Simulation summary

* Sr4Pd3Au5Sn2Ge6 (Fmm2, no. 42): HSE (remark: doubtful: it includes the strain energy of another functional's geometry) ΔE_f -0.60 eV atom⁻¹
* AgCu2 (Cmcm, no. 63): GGA-PBEsol average DOS within approximately ±0.2 eV of the Fermi level 0.313 states/eV per atom, Voigt–Reuss–Hill shear modulus 32.70 GPa, Hill-averaged Young's modulus 91.14 GPa, isotropic Poisson ratio (VRH) 0.394, longitudinal sound velocity v_l (polycrystalline) 4.350 km s⁻¹, transverse elastic wave velocity in the polycrystal 1.821 km s⁻¹
* EuCu9Sn4 (I4/mcm, no. 140): PBE+U volume 17.0 A^3/atom
* TaW2 (Fd-3m, no. 227): HSE average DOS within approximately ±0.2 eV of the Fermi level 0.507 states/eV per atom
* La2YMn4Sn4 (Immm, no. 71): v2-sregTM (remark: not the ground state) net magnetization 1.44 μ_B/atom
* Cs2YScSe4 (P-3m1, no. 164), +3.6% biaxial strain parallel to (11-20): HSE calculated band gap 2.36 eV
* La4Zn2In (R-3m, no. 166): PET-MAD-S 1.6 (machine-learned potential) frequency of the lowest Γ-point optical mode (negative values denote imaginary frequencies) 37.64 cm⁻¹
* LaFI2 (P63/mmc, no. 194): PBEsol+D3(BJ) K_0 42 GPa
* paramontroseite vanadium dioxide (Pnma, no. 62), +2% [001] uniaxial strain: GGA-PBEsol net magnetization 0.33 μ_B/atom
* SrCaZr3O8 (Cm, no. 8): r²SCAN volume 14.8 A^3/atom
* Hf5Sb4 (I4/m, no. 87): MACE-MPA-0 (machine-learned potential) elastic constant C44 36.01 GPa, isotropic Poisson ratio (VRH) 0.231, longitudinal sound velocity v_l (polycrystalline) 2.876 km s⁻¹, transverse elastic wave velocity in the polycrystal 1.701 km s⁻¹, Θ_D (elastic) 191.4 K
* La2Pd4Pt2Ga (C2/m, no. 12): GGA-PBEsol average DOS within approximately ±0.2 eV of the Fermi level 0.379 states/eV per atom